According to MS2, ordered HfSi<sub>1.5</sub>Ge<sub>1.5</sub>C (R3m, no. 160) (remark: doubtful: it includes the strain energy of another functional's geometry) has a formation energy of 0.27 eV per atom. At the r2SCAN level, quaternary Heusler MnRhCoSn (F-43m) shows a formation energy of -0.39 eV per atom. At the LDA level, palmierite-type Ba<sub>3</sub>Nb<sub>2</sub>O<sub>8</sub> (remark: doubtful: it includes the strain energy of another functional's geometry) shows a formation energy of -3.31 eV per atom. At the MACE-MPA-0 (machine-learned potential) level, HfNb<sub>2</sub>NiSi<sub>4</sub> (Pm, no. 6) shows a formation energy of -0.53 eV per atom. At the SevenNet-l3i5 (machine-learned potential) level, Ta<sub>2</sub>CdBr<sub>6</sub> (C2/m, no. 12) (remark: doubtful: it includes the strain energy of another functional's geometry) shows a formation energy of -0.75 eV per atom. At the vdW-DF-cx level, ZrNbN (P4/nmm) shows a formation energy of -1.42 eV per atom. According to r2SCAN+D3(BJ), VSnS<sub>3</sub>Se (P3m1, no. 156) has a formation energy of -0.52 eV per atom. According to HSE06, Ba<sub>4</sub>YAsO<sub>8</sub> (Cmmm, no. 65) has a formation energy of -2.71 eV per atom.